Calculated properties

YPtBi in F-43m, neutral Y vacancy, 24-atom cell, from the pure elements | r2SCAN (remark: doubtful) | defect formation enthalpy ΔHf 4.44 eV
CoGeNiSi in No. 11, (001) face, 17.8 Å film | PBE | γ_surf 1.61 J/m^2
Ca₂H₆Os in No. 225, (111) face, 12.4 Å film | PBE | conduction band minimum below the vacuum level 1.17 eV
germanium in No. 139, (101) face, 10.3 Å film, hydrogen-capped | HSEsol | calculated band gap 1.08 eV
CaSeO3 in Pnma | MACE-MPA-0 (machine-learned potential) | average volume per atom 15.0 Å3/atom
CrPdSb₂ in No. 164 | SevenNet-0 (machine-learned potential) | B0 99 GPa
Cu₂Ni in No. 225, (110) face, 11.3 Å film | SevenNet-l3i5 (machine-learned potential) | γ_surf 1.22 J/m^2
ordered Sc₀.₃₇₅In₀.₃₇₅Al₀.₁₂₅Ga₀.₁₂₅N in No. 8 | PET-OMAD-S (machine-learned potential) | ΔEf -0.85 eV per atom
pyrite-type palladium diantimonide, (001) face, 9.8 Å film | PBE | average nearest-neighbor distance ⟨dNN⟩ 2.661 Å | slab thickness between the outermost nuclei 7.849 Å | shortest interatomic distance d_min 2.640 Å
ordered Ta₀.₇₅Nb₀.₂₅C in No. 166 | r2SCAN+rVV10 | density of states within about 0.4 eV of the Fermi energy 0.314 states/eV per atom
Ga₅InS₆, free-standing 2D crystal | PBE (remark: doubtful: the cell and its end members may not have kept one structure) | mixing enthalpy ΔH_mix with respect to InS and GaS in the same 2D structure 9.257 meV/atom
diamond-cubic elemental tin, (110) face, 11.8 Å film, hydrogen-capped | LDA | VBM depth below vacuum 4.56 eV